Calculated properties

We ran r2SCAN+rVV10 on tetragonal AlCuLi2 [P4/nmm, tetragonal] and found that its formation energy is -0.2 eV per atom.

We ran r²SCAN on Na3PdC2 [P-31m] and found that its formation energy is 0.0 eV per atom.

We ran r2SCAN+rVV10 on orthorhombic TaOI2 [Pmma, orthorhombic] and found that its formation energy is -1.5 eV per atom.

When monoclinic ZrPoTe2Cl6 [P2, monoclinic] is calculated with HSE06+D3, the formation energy is -1.2 eV per atom.

When monoclinic HgAgPS4 [Pc, monoclinic] is calculated with r²SCAN, the formation energy is -0.3 eV per atom.

We ran r²SCAN on hexagonal Al3PdMg5 [P-62m, hexagonal] and found that its formation energy is -0.1 eV per atom.

When tetragonal LiNH2 (lithamide) [I-4, tetragonal] is calculated with r2SCAN+D3, the formation energy is -0.6 eV per atom. As measured, it has a formation enthalpy of -179.5 kJ/mol, or -0.4651 eV/atom (single crystal, 298 K).

When orthorhombic ScAgS2 [C2221, orthorhombic] is calculated with r2SCAN+rVV10, the formation energy is -1.4 eV per atom.

When breithauptite (nickel monoantimonide) [P63/mmc, hexagonal] is calculated with r2SCAN+rVV10, the formation energy is -0.3 eV per atom. Experimentally, it has a formation enthalpy of -66.2 kJ/mol (γ).

We ran r²SCAN on LuPt2Al2 [I4/mmm] and found that its formation energy is -1.2 eV per atom.

We ran r2SCAN+rVV10 on rhombohedral InBiSe2S [R3m, rhombohedral] and found that its formation energy is -0.6 eV per atom.

We ran r²SCAN on cubic BiAgPd2 [Fm-3m, cubic] and found that its formation energy is -0.2 eV per atom.